First-principles data

TlLaBr in P-3m1 / r2SCAN shifted to the HSE06 gap+SOC / theoretical energy difference ΔE (absorption onset minus band gap): 0.62 eV / E<sub>onset</sub> (direct absorption, α = 10/μm): 1.42 eV / α<sub>dir</sub>(589 nm): 39 per μm / ideal solar cell efficiency for a 0.5 μm thick absorber with direct absorption only: 8.6 %